Simulation summary

With r2SCAN+rVV10//rev-vdW-DF2, we obtain for O–O bond breaking (O2* → 2 O*) on Ru(0001) at an acac precoverage of 1.9 per nm² (1.59 nm² cell, acac: acetylacetonate) (remark: not checked against measurements; an adsorbed state may be short-lived) a ΔE_rxn (species adsorbed separately) of -3.53 eV.
Calculations on the dissociation of adsorbed CH3CHCH2 into adsorbed CH3CHCH and H on Mo(111) with optB88-vdW//rev-vdW-DF2 (remark: not checked against measurements) yield a ΔE_rxn (species adsorbed separately) of -0.11 eV.